Calculated properties

According to ωB97X-D3(BJ), gaseous Al(acac)⁺ (doublet, cation of: (acetylacetonato)aluminium) has a r(Al-O) (center to ligand) of 1.754 Å and a θ(O–Al–O) of 99 degrees.
According to ωB97X-D3(BJ), the product complex of the gas-phase protolysis Al(CH3CH(CH3)O)(CH3)2 + HI → Al(CH3)2I + CH3CH(CH3)OH (multiplicity: singlet) has a length of the Al–O bond that is cleaved in the reaction of 1.95 Å, an Al–O Mayer BO (bond cleaved in the reaction) of 0.50, a length of the H–I bond that is cleaved in the reaction of 3.66 Å, a H–I Mayer BO (bond cleaved in the reaction) of 0.00, a distance between the Al and I atoms that become bonded in the reaction of 2.54 Å and a Mayer bond order of the Al–I bond formed in the reaction of 0.95.